A surface O atom (bonded to Hf, and to Cl of the adsorbate; 0.6 Å above the adsorbate-free surface's top heavy atom) beside reacted ClF3 (split into ClF (on O) and 2 × F (on Hf)) on bare m-HfO₂(001) surface (adsorption density 0.95 nm⁻²) was studied in r²SCAN+rVV10 (remark: the surface is metastable, as it has a lower form; other products may be lower), where its d(O–Hf) equals 2.15 angstrom and its bond length between surface O and adsorbate Cl equals 1.55 angstrom.